First-principles data

1. RePtS4 (P2/m, No. 10), same cell size and shape as PtReSe4: r²SCAN near-Fermi-level density of states (DOS, window half-width ≈ 0.2 eV) 0.519 states/eV per atom
2. Ge2SSe (Pmn21), -1.2% biaxial strain in the (010) plane: LDA (remark: doubtful: the gap is so narrow that the bands may be inverted) hole effective mass (harmonic mean over directions) 0.232 m₀
3. ordered Sn0.5Ge0.5Si2As4 (Pm, No. 6): PET-OMAD-S (machine-learned potential) (remark: without LO-TO splitting) ω_max(Γ) 423 cm⁻¹
4. Sn2TiSiO8 (P-1, No. 2): MS2 (remark: doubtful: it includes the strain energy of another functional's geometry) heat of formation -2.26 eV per atom